With GGA-PBEsol, we obtain for a (100) slab of AlTiZrSc (P4/nmm) (film thickness 8.3 Å) a N(E) within ~0.2 eV of EF of 1.315 states/eV per atom.
Calculations on a thin (100)-oriented layer of Ga2Ta4C (slab thickness of about 7 Å, indexed in the ordered cell, Ta atoms nearest the surface replaced with Zr) with GGA-PBEsol yield a N(E) within ~0.2 eV of EF of 0.730 states/eV per atom.